First-principles data

compound, symmetry, case, theory, remark, result
electron-impact ion-pair formation from gas-phase AcOH yielding CH3CO⁺ and OH⁻, -, parent molecule: acetic acid, r²SCAN-D4//ωB97X-D3(BJ), not checked against measurements, thermodynamic threshold energy at 0 K 9.98 eV
Ru(0001) (clean surface), -, "reaction C2H5O* + H2O → EtOH + OH* at a full inhibitor layer of ethanol (bound by EtOH → C2H5O* + ½ H2; 5.7 per nm²), 1.57 nm² surface unit cell, gas-phase pressure of 10 Pa", transition-state theory on r²SCAN+rVV10, this method missed its lab check on layers' densities and losses; a barrierless path may exist; includes a rearrangement of the surface; the loss may only thin the layer, "log10 of net reaction events per site per second at 150 °C, disregarding competing reactions 0.8; log10 of net reaction events per site per second at 250 °C, disregarding competing reactions 1.8; log10 of net reaction events per site per second at 350 °C, disregarding competing reactions 2.4; log10 of net reaction events per site per second at 450 °C, disregarding competing reactions 2.8"
"hydroxylated (-111) surface of monoclinic HfO2, bearing 2.3 terminal and 2.3 bridging OH groups per square nanometre", -, "reaction O-H* + HfCp2Me2 → O-Hf(C5H5)2Me* + CH4 (first ligand exchange), lateral cell area of 1.31 nm²", ωB97M-V//r²SCAN+rVV10, not checked against measurements, "reactant adsorption energy (negative if bound) -1.29 eV; E_rxn (separated products vs. separated reactants) -2.60 eV; reaction energy at the most stable site found, from separated reactants to separated products -2.74 eV; reaction energy from separated reactants to adsorbed products, before desorption -3.00 eV; desorption energy of the volatile product 0.40 eV"
adsorbate-free Ta(110) surface, -, "ordered monolayer of the phosphonic acid C4H11O3P (R-PO(OH)2 → RPO3H* + ½ H2, R = butyl), grafting density 5.21 molecules/nm², 2 per simulation cell", rev-vdW-DF2, "this kind of calculation missed its lab check; such tilts were far too large; a proton has passed between the heads, so the equation gives their average form", mean tilt angle θ of the tails relative to the surface normal 28.5 deg
reaction SiH2Cl2* → SiH2Cl* + Cl* on Co/Si-terminated CoSi(100) precovered with 8.5 Cl per nm², -, lateral cell area: 1.17 nm², harmonic transition-state theory on r²SCAN+rVV10//rev-vdW-DF2, "the same calculation in rev-vdW-DF2 missed its lab check on clean surfaces' barriers; the surface itself rearranges; it may split as it lands; the layer rearranges into a higher form than its reference, and a lower one may exist; the slab's lower magnetic state isn't used", lg(k_fwd/s⁻¹) at 200 °C -16.3; lg(k_fwd/s⁻¹) at 300 °C -11.7; lg(k_fwd/s⁻¹) at 400 °C -8.4
gas-phase ion-pair formation e⁻ + Te(SiMe3)Cl → Te(SiMe3)⁺ + Cl⁻ + e⁻, -, -, r²SCAN-D4//ωB97X-D3(BJ), not checked against measurements, thermodynamic threshold energy at 0 K 6.91 eV
amorphous TiO2 with 4.1×10¹⁴ OH/cm², -, "reaction O-H* + Ru(EtCp)(dmpd) → O-Ru(EtCp)* + Hdmpd (Ru(EtCp)(dmpd) = (2,4-dimethylpentadienyl)(ethylcyclopentadienyl)ruthenium), 1.46 nm² surface unit cell, gas-phase pressure of 10 Pa", transition-state theory on optB88-vdW//r²SCAN+rVV10, "r2SCAN+rVV10 missed its lab check on sticking probabilities; a lower path may exist; one patch of a glass that a learned potential made; the product can fall back, so it assumes a further step that takes 1 s", "log10 of net reaction events per site per second at 150 °C, disregarding competing reactions -2.5; log10 of net reaction events per site per second at 250 °C, disregarding competing reactions 0.8; log10 of net reaction events per site per second at 350 °C, disregarding competing reactions 2.3; log10 of net reaction events per site per second at 450 °C, disregarding competing reactions 2.5"
HCOO adsorbed on Ir(111), -, lateral cell area: 1.03 nm², RPBE//rev-vdW-DF2, -, "adsorbate formation energy, averaged over all adsorbates at 8.7/nm², with respect to H2O(g), CH4(g) and H2(g) 2.54 eV; adsorbate formation energy, averaged over all adsorbates at 9.7/nm², with respect to H2O(g), CH4(g) and H2(g) 2.83 eV"
bare NiAl(110), -, "N atom (bonded to 2 C and Sn) of intact adsorbed Sn(NMe2)4, coverage 1.08 per nm²", RPBE ΔSCF on r²SCAN+rVV10 geometries, "its lab check passed, but had no case like this; partly dissociated, with a bond stretched by over 18%; the hole is probably overscreened in this small cell; a charge-transfer final state, so the main line may lie higher", N 1s XPS peak position on a Fermi-referenced binding-energy scale calibrated with one measured line 398.09 eV
a regular O atom near the interface of amorphous SiO2 on amorphous InGaZnO4 (model 2), -, "0.5 Å into the amorphous SiO2 from interface 2, total charge +1, reaction: O-H → H on another O, sought towards the channel's middle", HISS, one path at one site in one model; the start is hardly a minimum; not checked against measurements, energy barrier from the initial state to the transition state 0.00 eV; energy of the final state relative to the initial state -0.12 eV
LuPtP, P-6m2, r2SCAN structure, HSE06 + Boltzmann transport with a constant relaxation time, the same calculation in r2SCAN missed its lab check on Hall coefficients for a constant mean free path; the lattice has imaginary phonons at 295 K in one or more functionals; a component's sign depends on the scattering that is assumed, "ordinary low-field Hall coefficient RH for B ∥ a at 295 K (negative for electrons) 0.136 ×10⁻¹⁰ m³/C; low-field ordinary Hall coeff. (295 K, B ∥ c, n-type negative) 13.8 ×10⁻¹⁰ m³/C; ordinary Hall coefficient R0 in the weak-field limit at 295 K, averaged over directions (negative for electron-like carriers) 4.70 ×10⁻¹⁰ m³/C"
HCHO adsorbate on a Sc/Si-terminated ScSi(010) slab (bulk axes c < a < b), -, -, rev-vdW-DF2, this method missed its lab check on binding energies, free energy of adsorption with harmonic vibrational contributions at 200 °C and 10 Pa -0.92 eV; free energy of adsorption with harmonic vibrational contributions at 300 °C and 10 Pa -0.67 eV; free energy of adsorption with harmonic vibrational contributions at 400 °C and 10 Pa -0.42 eV
clean TiN(100) slab, -, "surface Ti atom (bonded to 5 N, and to I of the adsorbate; 0.1 Å below the adsorbate-free surface's top heavy atom) beside intact adsorbed EtI, adsorbed at a surface density of 0.86 × 10¹⁴ per cm²", r²SCAN ΔSCF on r²SCAN+rVV10 geometries, "its lab check passed, but had no case like this; its calibration, in a metal, may not carry over", Ti 2p3/2 XPS peak position on a Fermi-referenced binding-energy scale calibrated with one measured line 454.81 eV
the gas-phase dissociative ionization e⁻ + SnMeF → SnF + CH3⁺ + 2 e⁻, -, -, CCSD(T)//ωB97X-D3(BJ), not checked against measurements, thermodynamic threshold energy at 0 K 12.23 eV
"amorphous MoO3 with an OH density of 4.1 nm⁻², as a model of native Mo oxide", -, "reaction MoCl5 → MoCl4* + Cl* at a full inhibitor layer of aniline (bound by aniline + OH* → C6H6N* + H2O; 2.7 per nm²), less one molecule per cell,, 1.46 nm² surface unit cell, gas-phase pressure of 10 Pa", transition-state theory on HSE06-D3(BJ)//r²SCAN+rVV10, "not checked against measurements; a structure isn't fully relaxed; from a constrained structure, not a true saddle; one patch of a glass that a learned potential made; with estimated vibrations", "common logarithm of the forward reaction rate coefficient (per second, from the adsorbed state) at 400 °C 4.8"
H at the Σ3 (111)[1-10] symmetric tilt grain boundary in bcc Mo, -, one solute atom per 0.69 nm², RPBE, the same calculation in r2SCAN missed its lab check, "segregation energy at the most stable site, relative to an interstitial site in bulk Mo (negative = favorable segregation) -0.88 eV"
N dopant at the O site of amorphous In-Zn-O with cation ratio In:Zn = 1:1, -, at an O site with original bond lengths of 1.87 and 1.95 Å (Zn–O) and 2.03 Å (In–O), r2SCAN, "a learned potential made the glass; not checked against measurements, and a related check on crystals missed; a single hole may be bound too weakly; one site in one model", correlation energy U 0.62 eV
reaction C6H6* → cyclo[CCHCHCHCHCH]* + H* on Si-terminated hexagonal MoSi2(10-11), -, -, rev-vdW-DF2, -, "TS C···H distance (bond cleavage) 1.33 Å; ν_imag of the transition state (magnitude, slab frozen) 556 1/cm; net atomic Bader charges summed over the adsorbate in the transition state -0.52 e; ΔZPE‡ (forward) -0.19 eV"
Mo monomer at a close-packed step on Cu(100), -, -, PBEsol, "the same calculation in r2SCAN+rVV10 missed its lab check on metal adatoms; the adatom is metastable, as it's lower once it enters or rearranges the surface", "step-foot adsorption energy, E_ads = E(slab+atom) − E(slab) − E(atom) -3.888 eV"
"a-InGaZnO4 (low density, 5.24 g/cc)", -, "O atom (bonded to 3 In and 1 Zn; to 2 In and 1 Zn without the defect; 3.46 Å from the defect) at an O vacancy holding one H (charge -1; as H on metal; the missing O was bonded to 2 In, 1 Ga and 1 Zn; nearest metals Zn at 1.8 Å, Ga at 1.9 Å, In at 2.0 Å, In at 2.6 Å and In at 3.8 Å)", HSE06 on r²SCAN geometries, "such values missed their lab check; a learned potential made the glass; it may ionize in a larger cell; metals trap two of the electrons, and in HSE06 such forms are almost never as stable as charge +1", nuclear quadrupole coupling constant C_Q of ¹⁷O 2.38 MHz
product complex of the gas-phase ligand exchange HfCl4 + Al(N(CH3)2)3 → Hf(N(CH3)2)Cl3 + Al(N(CH3)2)2Cl, -, 2S+1 = 1, PW6B95-D3(BJ)//ωB97X-D3(BJ), not checked against measurements, "H_rel (298 K, separated reactants as zero) -195.3 kJ/mol"
wurtzite gallium mononitride, -, "Sc_Ga-V_Ga associate, M_tot = 3 μ_B at q = 0, M_tot = 2 μ_B at q = -1", HISS, the spin is unsure; this method missed its lab check, E(0/-) - E_VBM 1.75 eV; E_CBM - E(0/-) 2.31 eV
gaseous ZrF4(NMe3), -, name: tetrafluoro(trimethylamine)zirconium, B2GP-PLYP-D3(BJ)//ωB97X-D3(BJ), not checked against measurements; the ion is at best metastable, first VDE of the corresponding monoanion 0.78 eV
polar orthorhombic (Pca21) ZrO2 with Mg on 6.25% of the cation sites and compensating vacancies on 3.12% of the O sites, -, "(001) film at +2% biaxial strain, one quasi-random Zr30Mg2O62 cell, single domain, axis 1 the long one and 3 along the polarization as counted from fluorite", r²SCAN+rVV10, -, clamped-ion piezoelectric stress constant e33 0.49 C/m2; internal-strain contribution to the piezoelectric constant e33 -2.10 C/m2; clamped-ion C33 403 GPa